{"compound": "Ca1 F2", "space_group": "Fm-3m", "system": "(311) face, film thickness 9.8 Å", "method": "HSE06", "CBM depth below vacuum [eV]": 1.21}